Computed values

Q: What does PBE+D3(BJ) give for a 2D sheet of In₂AlGa₃Se₄S₂ (remark: doubtful: it includes the strain energy of another functional's geometry)?
A: The E_mix (reference: InGa₂Se₂S and InAl₂Se₂S sheets of the same type) is -5.586 meV/atom.